compound, functional, result
"Sn in a void on the film side of the a-Ti0.50Si0.50/Si interface (sample 4, site 2, coordinated by 1 Ti and 6 Si)", "r2SCAN (VASP, relaxed, spin orbit: False)", segregation energy from the bulk 0.195 eV; shift of the electron barrier 0.202 eV; volume added by the dopant 25.9 Å³
Σ5(310) Mo grain boundary with P at interstitial site 1 and S at the loose substitutional site, PET-MAD (a learned potential), segregation energy per defect -1.38 eV; boundary energy -1.17 J/m²; excess volume 1.79 Å